Computed values

wurtzite AlN in P63mc, Ga substitutional on Al paired with an Y substitutional on Al, charge +1, spin 1/2, about C1 symmetry, nucleus: Al with 4 N at 1.85 to 1.95 Å, 1.95 Å from the atom with the most spin by PBEsol on HSE06 geometries (remark: the isotropic part lacks core polarization) => ²⁷Al Fermi contact coupling A_iso -13.4 MHz, axial part b of the aluminum-27 hyperfine interaction (A∥ = A_iso + 2b) 0.57 MHz
sapphire (Al2O3), Mg substitutional on Al paired with a N substitutional on O, charge -1, spin 1/2, about C1 symmetry, nucleus: Al with 5 O at 1.88 to 1.97 Å and 1 N at 1.96 Å, 1.96 Å from the atom with the most spin by PBEsol on HSE06 geometries (remark: the isotropic part lacks core polarization) => ²⁷Al Fermi contact coupling A_iso -13.5 MHz, axial part b of the aluminum-27 hyperfine interaction (A∥ = A_iso + 2b) 1.43 MHz